{"compound": "Ba in 30 nm of Al6Ga16In14N36", "method": "VASP (HSE06 on PBE+U geometries)", "level position in the gap, Et − E_VBM [eV]": 1.136, "electron capture barrier ΔEb [eV]": 0.130, "log10(τ_SRH) [s]": -8.33, "base-10 logarithm of the internal quantum efficiency at 10 A·cm⁻² [%]": -0.736}
{"compound": "Ca in 10 nm of Ga24In12N36", "method": "VASP (PBE+U)", "level position in the gap, Et − E_VBM [eV]": 0.4567, "electron capture barrier ΔEb [eV]": 0.770, "log10(τ_SRH) [s]": -3.85, "base-10 logarithm of the internal quantum efficiency at 10 A·cm⁻² [%]": 1.92}
{"compound": "Ge-doped GaN", "method": "VASP (PBE+U)", "level position in the gap, Et − E_VBM [eV]": 1.640, "electron radiative capture coefficient [10⁻¹³ cm³/s]": 0.164}
{"compound": "Ba in 10 nm of Ga26In10N36", "method": "VASP (PBE+U)", "level position in the gap, Et − E_VBM [eV]": 1.030, "log10(τ_SRH) [s]": -5.82, "base-10 logarithm of the internal quantum efficiency at 10 A·cm⁻² [%]": 1.91}
{"compound": "As in Al4Ga32N36", "method": "VASP (PBE+U)", "level position in the gap, Et − E_VBM [eV]": 0.2907, "nonradiative hole capture barrier [eV]": 0.00338, "decimal logarithm of the coefficient of hole capture [cm³/s]": -6.31, "energy of the luminescence band [eV]": 2.98}
{"compound": "C-doped Al₉Ga₂₇N₃₆", "method": "VASP (PBE+U)", "level position in the gap, Et − E_VBM [eV]": 1.055, "decimal logarithm of the coefficient of hole capture [cm³/s]": -7.35, "T_peak (DLTS) [K]": 488, "electron radiative capture coefficient [10⁻¹³ cm³/s]": 0.406}
{"compound": "C–Si complex in Al₂₆Ga₁₀N₃₆", "method": "HSE06 with charge correction, and PBE+U band edges corrected to HSE06", "level position in the gap, Et − E_VBM [eV]": 0.7737}
{"compound": "Be in a 15 nm thick Ga₂₂In₁₄N₃₆ layer", "method": "HSE06 with charge correction", "level position in the gap, Et − E_VBM [eV]": 0.8397}
{"compound": "400 nm layer of Ga₁₇In₁₉N₃₆ (doping concentration 1E18/cm³) with mercury impurities", "method": "VASP (PBE+U)", "level position in the gap, Et − E_VBM [eV]": 0.7093, "log10(τ_SRH) [s]": -8.95}
{"compound": "C in Al12Ga24N36", "method": "VASP (PBE+U)", "level position in the gap, Et − E_VBM [eV]": 1.136, "T_peak (DLTS) [K]": 541, "energy of the luminescence band [eV]": 2.42, "electron radiative capture coefficient [10⁻¹³ cm³/s]": 0.398}
{"compound": "Be-doped Al₁₀Ga₂₆N₃₆", "method": "VASP (PBE+U)", "level position in the gap, Et − E_VBM [eV]": 0.6793, "decimal logarithm of the coefficient of hole capture [cm³/s]": -4.35, "energy of the luminescence band [eV]": 2.12, "electron radiative capture coefficient [10⁻¹³ cm³/s]": 0.255}
{"compound": "C-doped Al₂₇Ga₃In₆N₃₆", "method": "HSE06 with charge correction, and PBE+U band edges corrected to HSE06", "level position in the gap, Et − E_VBM [eV]": 1.465}